Calculated properties

Task: estimate the MS-PBEl result for the V4Cr3(010) surface in Cm, No. 8 (4.3 Å thick).
Answer: N(E) within ~0.2 eV of EF 1.108 states/eV per atom

Q: What does DFT (LDA) give for the Mg4IrPdIn2(11-20) surface in P-6m2, No. 187 (4.6 Å thick)?
A: The N(E) within ~0.2 eV of EF is 0.500 states/eV per atom.

Task: estimate the DFT-HSE06 result for the Ta5W(100) surface in Cmmm, No. 65 (13.8 Å thick).
Answer: N(E) within ~0.2 eV of EF 0.975 states/eV per atom

Q: What does DFT-r2SCAN give for the (100) surface of CoPt2Cu4 in Immm (5.3 Å film)?
A: The N(E) within ~0.2 eV of EF is 0.438 states/eV per atom, the near-EF spin polarization is -22.45 % and the maximum spin magnetic moment on a single atom is 2.258 μ_B.

Task: estimate the WC result for the La2AlSi(100) surface in P21/m, No. 11 (5.8 Å thick).
Answer: N(E) within ~0.2 eV of EF 1.361 states/eV per atom

Task: estimate the r2SCAN+SOC result for the Mg3Ga(111) surface in Pm-3m, No. 221 (12.5 Å thick) (remark: doubtful).
Answer: N(E) within ~0.2 eV of EF 0.372 states/eV per atom

Task: estimate the DFT-HSE06 result for the (110) surface of Mg3Gd in Fm-3m (5.1 Å film) (remark: not the ground state).
Answer: N(E) within ~0.2 eV of EF 0.711 states/eV per atom, near-EF spin polarization 16.08 % and maximum spin magnetic moment on a single atom 7.311 μ_B

Q: What does WC give for Ti2TaMn3 in P4/mmm, No. 123?
A: The N(E) within ~0.2 eV of EF is 0.880 states/eV per atom.

Task: estimate the DFT-r2SCAN result for TaAuAg in P4/nmm, No. 129.
Answer: N(E) within ~0.2 eV of EF 0.339 states/eV per atom

Q: What does DFT-r2SCAN give for the V4Mo4Cr(110) surface in I4/mmm, No. 139 (6.4 Å thick)?
A: The N(E) within ~0.2 eV of EF is 1.029 states/eV per atom.

Task: estimate the r2SCAN+SOC result for the (100) surface of HfZrNb2Sn2 in I4mm (6.0 Å film).
Answer: N(E) within ~0.2 eV of EF 1.183 states/eV per atom

Q: What does WC give for the (110) surface of YInBi2 in P4/mmm (11.8 Å film)?
A: The N(E) within ~0.2 eV of EF is 0.582 states/eV per atom.

Q: What does DFT-PBEsol give for the PrCo2B2(101) surface in I4/mmm, No. 139 (13.2 Å thick)?
A: The N(E) within ~0.2 eV of EF is 1.545 states/eV per atom, the near-EF spin polarization is 66.57 % and the maximum spin magnetic moment on a single atom is 2.016 μ_B.

Q: What does HSEsol give for the La3Rh2CuIn3(10-10) surface in P-62m, No. 189 (6.5 Å thick)?
A: The N(E) within ~0.2 eV of EF is 0.507 states/eV per atom.

Q: What does DFT-r2SCAN give for the Ca3Ni2Sn4(010) surface in C2/m, No. 12 (4.6 Å thick)?
A: The N(E) within ~0.2 eV of EF is 0.666 states/eV per atom.

Q: What does DFT-r2SCAN give for a (001)-cut slab of MoCo2 (~8 Å thick ({0001} of the parent hexagonal lattice))?
A: The N(E) within ~0.2 eV of EF is 0.960 states/eV per atom, the near-EF spin polarization is -9.07 % and the maximum spin magnetic moment on a single atom is 1.554 μ_B.

Q: What does SOGGA give for a (110)-cut slab of MgZrZn2 (thickness of about 12 Å, with substitution of the outermost Mg by Hf)?
A: The N(E) within ~0.2 eV of EF is 0.701 states/eV per atom.

Q: What does DFT-HSE06 give for the Sr2In3Bi2(100) surface in C2/m, No. 12 (5.6 Å thick)?
A: The N(E) within ~0.2 eV of EF is 0.276 states/eV per atom.

Q: What does DFT-PBEsol give for the monoclinic RhBi2(001) surface (12.3 Å thick)?
A: The N(E) within ~0.2 eV of EF is 0.501 states/eV per atom.

Task: estimate the DFT-PBEsol result for the (100) surface of Mg2HfGa5 in I4/mmm (8.0 Å film).
Answer: N(E) within ~0.2 eV of EF 0.490 states/eV per atom

Q: What does DFT (LDA) give for the Mn3Co(0001) surface in P63/mmc, No. 194 (7.8 Å thick)?
A: The N(E) within ~0.2 eV of EF is 1.348 states/eV per atom.

Task: estimate the DFT-PBEsol result for the Heusler ScAu2Al(110) surface (9.2 Å thick).
Answer: N(E) within ~0.2 eV of EF 0.484 states/eV per atom

Task: estimate the DFT (LDA) result for the Zr2ZnSi(010) surface in Amm2, No. 38 (9.5 Å thick).
Answer: N(E) within ~0.2 eV of EF 0.901 states/eV per atom

Task: estimate the DFT-HSE06 result for LaIrPtSi2 in P4/nmm, No. 129.
Answer: N(E) within ~0.2 eV of EF 0.235 states/eV per atom

Task: estimate the r2SCAN+rVV10 result for a 2D sheet of Ti3Te2 in I4/mmm, No. 139 (2L).
Answer: N(E) within ~0.2 eV of EF 0.748 states/eV per atom

Task: estimate the DFT-r2SCAN result for the (001) surface of NbNi4 in Imma (18.3 Å film).
Answer: N(E) within ~0.2 eV of EF 0.650 states/eV per atom

Task: estimate the DFT (LDA) result for the Pt3Pd7(100) surface in C2/m, No. 12 (6.9 Å thick) (remark: doubtful).
Answer: N(E) within ~0.2 eV of EF 2.047 states/eV per atom

Q: What does DFT-PBEsol give for the Ta3WRu2(101) surface in P4/mmm, No. 123 (9.0 Å thick)?
A: The N(E) within ~0.2 eV of EF is 0.860 states/eV per atom.

Q: What does DFT-HSE06 give for the InGa4Al(100) surface in C2/m, No. 12 (6.8 Å thick)?
A: The N(E) within ~0.2 eV of EF is 0.337 states/eV per atom.

Q: What does rev-vdW-DF2 give for Ge2Te3 in R-3m, No. 166?
A: The N(E) within ~0.2 eV of EF is 0.617 states/eV per atom.

Task: estimate the DFT-PBEsol result for the FePtCu(110) surface in Imm2, No. 44 (8.6 Å thick).
Answer: N(E) within ~0.2 eV of EF 0.640 states/eV per atom, near-EF spin polarization -46.45 % and maximum spin magnetic moment on a single atom 3.002 μ_B

Task: estimate the DFT (LDA) result for the Zr4CrZn3(110) surface in P4/mmm, No. 123 (11.6 Å thick).
Answer: N(E) within ~0.2 eV of EF 0.908 states/eV per atom, near-EF spin polarization -8.22 % and maximum spin magnetic moment on a single atom 1.833 μ_B